Computed values

Q: What does r²SCAN give for Zr8C5N (Immm, #71)?
A: The mean distance from C to its 6 nearest neighbours is 2.336 Å.